PBEsol predicts that PbSbAsO6 [P-31c] (-2.4% biaxial strain in the (0001) plane) has a hole effective mass (harmonic mean over directions) of 0.607 m₀ and an average of the two in-plane principal stresses (tension taken as positive) of -7.423 GPa.

LDA predicts that Ga₃Al₃AsP₅ [P1, No. 1] (at 1 GPa) has a hole effective mass (harmonic mean over directions) of 0.261 m₀.

PBE gives Cu₂InScO₄ [P2/m, No. 10] (remark: doubtful) a hole effective mass (harmonic mean over directions) of 4.402 m₀.

PBEsol predicts that magnesium metavanadate [C2/m, No. 12] (at 8 GPa) has a hole effective mass (harmonic mean over directions) of 1.798 m₀.

PBEsol predicts that Ga₂BP₃ [Imm2, No. 44] (+3% biaxial strain in the (001) plane, other dimensions held) has a hole effective mass (harmonic mean over directions) of 0.226 m₀, an E_strained − E_unstrained of 21.21 meV per atom and an average of the two in-plane principal stresses (tension taken as positive) of 6.297 GPa.

LDA predicts that LiBiO₂ [P4mm, No. 99] (remark: doubtful) has a hole effective mass (harmonic mean over directions) of 0.720 m₀.

rSCAN gives Sc₂O₂Se [I4/mmm, No. 139] a hole effective mass (harmonic mean over directions) of 0.482 m₀.

LDA predicts that Li₂AsTaO₆ [R3, No. 146] (remark: doubtful) has a hole effective mass (harmonic mean over directions) of 4.149 m₀.